* atomic Nb adsorbed on Si-terminated NbSi2(10-12) precovered with 9.8 Si per nm², 1.53 nm² cell: rev-vdW-DF2 (remark: the surface itself rearranges) shortest bond from adsorbate Nb to surface Si 2.54 Å, shortest bond from adsorbate Nb to surface Nb 3.11 Å